Computed values

At the DFT-PBEsol level, a neutral Zn-on-Ti antisite (site 1 of 2) in Ti4Pd5Zn (P4/mmm) (40-atom cell, from the pure elements) shows an E_f of -0.06 eV.